| Crystal | Symmetry | System | Theory | Result |
|---|---|---|---|---|
| monoclinic ZnSeO4·H2O(011) | C2/c | terminated by O (out of 3 O) over 2 O (out of 3 O) and SeH | DFT (r2SCAN) | offset of occupied surface levels above the VB edge 0.25 eV; average surface stress (fxx + fyy)/2 (positive in tension) 0.9 N/m |
| MgPdF6 | R-3 | (10-11) surface, ending in half a plane of Mg over F | DFT (r2SCAN) | offset of occupied surface levels above the VB edge 1.10 eV; average surface stress (fxx + fyy)/2 (positive in tension) -1.1 N/m |
| Zn4Ta2O9 | P-3c1 | (10-11) surface, ending in O (out of 3 O) over Zn (out of Zn2Ta), O, 2 O, ZnTa (out of Zn2Ta), 2 O (out of 3 O) and Zn2Ta | DFT (r2SCAN) | offset of occupied surface levels above the VB edge 0.29 eV; average surface stress (fxx + fyy)/2 (positive in tension) 0.3 N/m |
| triclinic GaY5S9(11-1) | P-1 | terminated by Y5S9 over 2 Ga | r2SCAN+rVV10 | offset of occupied surface levels above the VB edge 0.41 eV; average surface stress (fxx + fyy)/2 (positive in tension) 0.6 N/m |
| trigonal ScLaTeO6(10-12) | P-31c | terminated by O over 2 O | DFT (r2SCAN) | offset of occupied surface levels above the VB edge 0.49 eV; depth of empty surface states below the conduction band minimum 0.79 eV; average surface stress (fxx + fyy)/2 (positive in tension) 1.0 N/m |
| orthorhombic strontium lutetium oxide(001) | Pnma | terminated by O over O and Sr | DFT (r2SCAN) | offset of occupied surface levels above the VB edge 0.29 eV; depth of empty surface states below the conduction band minimum 0.64 eV; average surface stress (fxx + fyy)/2 (positive in tension) -0.3 N/m |
| orthorhombic Al2BaSe4(011) | Cccm | terminated by 2 Se over BaAl2 | r2SCAN+rVV10 | offset of occupied surface levels above the VB edge 0.17 eV; average surface stress (fxx + fyy)/2 (positive in tension) 0.6 N/m |
| rhombohedral SnCoF6(10-14) | R-3 | terminated by half a plane of F over half a plane of F and CoSnF2 | r2SCAN+U | offset of occupied surface levels above the VB edge 0.14 eV; average surface stress (fxx + fyy)/2 (positive in tension) 0.5 N/m |
| Ba2NiWO6 | Fm-3m | (110) surface, ending in 2 O over Ba2NiWO2 | r2SCAN+U | offset of occupied surface levels above the VB edge 0.56 eV; depth of empty surface states below the conduction band minimum 0.73 eV; average surface stress (fxx + fyy)/2 (positive in tension) 0.3 N/m |
| ordered inverse spinel magnesium orthostannate(110) | P4122 | terminated by half a plane of Mg over MgO2 | DFT (r2SCAN) | offset of occupied surface levels above the VB edge 0.60 eV; average surface stress (fxx + fyy)/2 (positive in tension) 0.5 N/m |
| tetragonal Ca2Sr2SbAsO(210) | I4mm | terminated by Ca2Sr2SbAsO over Ca2Sr2SbAsO | r2SCAN+rVV10 | offset of occupied surface levels above the VB edge 0.57 eV; depth of empty surface states below the conduction band minimum 0.41 eV; average surface stress (fxx + fyy)/2 (positive in tension) 0.1 N/m |
| trigonal calcium magnesium nitride(10-12) | P-3m1 | terminated by N over Mg | DFT (r2SCAN) | offset of occupied surface levels above the VB edge 0.18 eV; depth of empty surface states below the conduction band minimum 1.18 eV; average surface stress (fxx + fyy)/2 (positive in tension) 0.6 N/m |
| monoclinic SrTiP2O8(20-1) | C2/c | terminated by half a plane of SrO2 over 2 O | DFT (r2SCAN) | offset of occupied surface levels above the VB edge 1.18 eV; depth of empty surface states below the conduction band minimum 0.28 eV; average surface stress (fxx + fyy)/2 (positive in tension) 0.5 N/m |
| orthorhombic strontium selenite(010) | Pnma | terminated by O over SrSeO | DFT (r2SCAN) | offset of occupied surface levels above the VB edge 0.19 eV; average surface stress (fxx + fyy)/2 (positive in tension) -0.5 N/m |
| orthorhombic Ni4ZnO5(011) | Immm | terminated by half a plane of Zn over O | r2SCAN+U | offset of occupied surface levels above the VB edge 0.34 eV; depth of empty surface states below the conduction band minimum 0.85 eV; average surface stress (fxx + fyy)/2 (positive in tension) 1.1 N/m |
| trigonal Ca2SrO3(10-11) | P-3m1 | terminated by half a plane of Sr over O | DFT (r2SCAN) | offset of occupied surface levels above the VB edge 0.12 eV; depth of empty surface states below the conduction band minimum 1.10 eV; average surface stress (fxx + fyy)/2 (positive in tension) 1.2 N/m |
| tetragonal Al4BaSb2O12(100) | I4/m | terminated by 3 O over Al4Sb2O6 | DFT (r2SCAN) | offset of occupied surface levels above the VB edge 0.90 eV; depth of empty surface states below the conduction band minimum 0.78 eV; average surface stress (fxx + fyy)/2 (positive in tension) 2.0 N/m |
| monoclinic VSrHTeO6(001) | P21/c | terminated by H over O (out of TeO), O, O, Te (out of TeO) and VO | DFT (r2SCAN) | offset of occupied surface levels above the VB edge 0.24 eV; average surface stress (fxx + fyy)/2 (positive in tension) 0.4 N/m |
| cubic nickel oxide(210) | Fm-3m | terminated by NiO over NiO | r2SCAN+U | offset of occupied surface levels above the VB edge 0.19 eV; depth of empty surface states below the conduction band minimum 0.76 eV; average surface stress (fxx + fyy)/2 (positive in tension) 2.0 N/m |
| monoclinic Sc2BaSi3O10(130) | P21/m | terminated by O over O and O | DFT (r2SCAN) | offset of occupied surface levels above the VB edge 0.83 eV; depth of empty surface states below the conduction band minimum 0.45 eV; average surface stress (fxx + fyy)/2 (positive in tension) 1.1 N/m |
| tetragonal MnRb3H5(101) | I4/mcm | terminated by half a plane of H over H and Rb | DFT (r2SCAN) | offset of occupied surface levels above the VB edge 0.61 eV; average surface stress (fxx + fyy)/2 (positive in tension) 0.0 N/m |
| triclinic SrCr2P4O14(-112) | P-1 | terminated by O over half a plane of O and O | r2SCAN+U | offset of occupied surface levels above the VB edge 0.43 eV; depth of empty surface states below the conduction band minimum 1.19 eV; average surface stress (fxx + fyy)/2 (positive in tension) 1.4 N/m |
| beta-copper(I) iodide(01-11) | P-3m1 | terminated by Cu over I | r2SCAN+rVV10 | offset of occupied surface levels above the VB edge 0.21 eV; depth of empty surface states below the conduction band minimum 0.25 eV; average surface stress (fxx + fyy)/2 (positive in tension) 0.1 N/m |
| orthorhombic Fe2Sr3O5(041) | Cmmm | terminated by half a plane of O over SrO | r2SCAN+U | offset of occupied surface levels above the VB edge 0.27 eV; average surface stress (fxx + fyy)/2 (positive in tension) 0.8 N/m |
| α-boron oxide(01-11) | P3121 | terminated by BO2 over O | DFT (r2SCAN) | offset of occupied surface levels above the VB edge 0.19 eV; average surface stress (fxx + fyy)/2 (positive in tension) -0.6 N/m |
| Tutton salt Tl2Zn(SO4)2·6H2O(010) | - | terminated by O over H | DFT (r2SCAN) | offset of occupied surface levels above the VB edge 0.19 eV; average surface stress (fxx + fyy)/2 (positive in tension) 0.1 N/m |
| SrZnSbF | P4/nmm | (100) surface, ending in SrZnSbF over SrZnSbF | DFT (r2SCAN) | offset of occupied surface levels above the VB edge 0.15 eV; average surface stress (fxx + fyy)/2 (positive in tension) 0.0 N/m |
| titanite-type CaSi2O5(100) | C2/c | terminated by O over O and CaSi2O | DFT (r2SCAN) | offset of occupied surface levels above the VB edge 0.23 eV; depth of empty surface states below the conduction band minimum 0.58 eV; average surface stress (fxx + fyy)/2 (positive in tension) 2.7 N/m |
| K3Ta2S11 | C2/c | (001) surface, ending in KS (out of KS2) over S (out of KS2), K, 2 S, KS, Ta2S2, 2 S, 4 S, 2 S, Ta2S2, KS, 2 S, K, KS2, KS2 and K | r2SCAN+rVV10 | offset of occupied surface levels above the VB edge 0.10 eV; average surface stress (fxx + fyy)/2 (positive in tension) 0.1 N/m |
| BaBi2B4O10 | P21/c | (010) surface, ending in O (out of BaBO2) over half a plane of O, O, BaBO (out of BaBO2) and B | DFT (r2SCAN) | offset of occupied surface levels above the VB edge 0.76 eV; depth of empty surface states below the conduction band minimum 0.77 eV; average surface stress (fxx + fyy)/2 (positive in tension) 0.4 N/m |
| In7GeIrO8 | F-43m | (110) surface, ending in half a plane of In4O2 over O | DFT (r2SCAN) | offset of occupied surface levels above the VB edge 0.26 eV; average surface stress (fxx + fyy)/2 (positive in tension) -0.1 N/m |
| monoclinic zinc arsenate(010) | P21/c | terminated by half a plane of Zn over O | DFT (r2SCAN) | offset of occupied surface levels above the VB edge 0.19 eV; average surface stress (fxx + fyy)/2 (positive in tension) 0.0 N/m |